First-principles data

| Compound | Case | Theory | CBM depth below vacuum [eV] |
|---|---|---|---|
| Bi2Se2Te | 2D sheet, double layer, interlayer rotation 180°, Se at the Te top site | vdW-DF-cx | 4.83 |